DFT results

According to PBEsol on r2SCAN geometries, dissolved Ag in hexagonal vanadium nitride [P-6m2] (rich limits from the elemental reference phases or the onset of spontaneous vacancy formation, neglecting secondary compound phases) (remark: the same calculation in r2SCAN missed its lab check; this route is in doubt) has an activation energy for V-vacancy-mediated diffusion at equilibrium under V-rich conditions, referenced to the most stable site of 7.26 eV, an equilibrium Ea for N-vacancy-assisted diffusion from the ground-state site, V-rich of 6.00 eV, an equilibrium Ea for V-vacancy-assisted diffusion from the ground-state site, N-rich of 4.50 eV and an activation energy for N-vacancy-mediated diffusion at equilibrium under N-rich conditions, referenced to the most stable site of 14.28 eV.
At the optB86b-vdW on r2SCAN geometries level, dissolved Li in trigonal divanadium nitride [P-31m] (rich limits from the elemental reference phases or the onset of spontaneous vacancy formation, neglecting secondary compound phases) (remark: the same calculation in r2SCAN missed its lab check; this route is in doubt) shows an activation energy for V-vacancy-mediated diffusion at equilibrium under V-rich conditions, referenced to the most stable site of 5.35 eV and an equilibrium Ea for V-vacancy-assisted diffusion from the ground-state site, N-rich of 3.70 eV.